GaCuSr2 in Amm2 (spin-orbit: if heavy) was studied in r²SCAN, where its logarithmic average phonon frequency ω_log in r2SCAN, including any spin-orbit correction equals 8.9 meV, its clean-limit London penetration depth (r2SCAN, with any spin-orbit correction) equals 68 nm, its ξ_0 (clean limit, r2SCAN + any SOC correction) equals 1083 nm, its product λ⟨ω²⟩ of EPC constant and mean square phonon frequency in r2SCAN, with any SOC correction equals 57 meV² and its thermodynamic critical field H_c at 0 K equals 3 mT.

Sc2Ni3Be in R-3m (spin-orbit: if heavy) was studied in r²SCAN, where its logarithmic average phonon frequency ω_log in r2SCAN, including any spin-orbit correction equals 20.4 meV and its product λ⟨ω²⟩ of EPC constant and mean square phonon frequency in r2SCAN, with any SOC correction equals 228 meV².